Ta₂Cd₆SnC (space group R-3m) | DFT-PBEsol | calculated density: 10.10 g/cm3 | N(E_F): 0.38 per eV per atom
LuGa₂ (space group P6/mmm) | DFT-PBEsol | calculated density: 9.47 g/cm3 | N(E_F): 0.33 per eV per atom
Cs₃In₄Ga₅ (space group I-4m2) | DFT (r2SCAN) | calculated density: 5.57 g/cm3 | decomposition energy (negative if stable): 16 meV per atom | cohesive energy of the solid: 2.39 eV/atom
ThIrC₂ (space group Amm2) | DFT (r2SCAN) | calculated density: 12.62 g/cm3 | decomposition energy (negative if stable): 196 meV per atom | cohesive energy of the solid: 7.42 eV/atom | N(E_F): 0.43 per eV per atom